DFT results

Ta2Co2Al (P4/mbm, no. 127), +3% (001) biaxial strain, out-of-plane dimension fixed by r²SCAN → average nearest-neighbor distance 2.569 Å, shortest Co nearest-neighbour distance 2.521 Å, distance from cobalt to the furthest atom in its first coordination sphere 2.763 Å
CoRuAs (F-43m, no. 216) by GGA-PBEsol → elastic stiffness c12 163.1 GPa, elastic stiffness c44 37.02 GPa, maximum local spin moment 0.314 μB, Poisson's ratio from the Hill-averaged bulk and shear moduli 0.392, longitudinal wave velocity of the polycrystalline aggregate 5.513 km/s, shear sound speed (polycrystalline) 2.326 km/s
TiPt2Se6 (C2/m, no. 12) by r2SCAN+D3(BJ) → harmonic average of the effective mass of holes over crystal directions 0.668 m_0
WTeO6, two-dimensional crystal by r²SCAN → formation energy per atom -1.38 eV/atom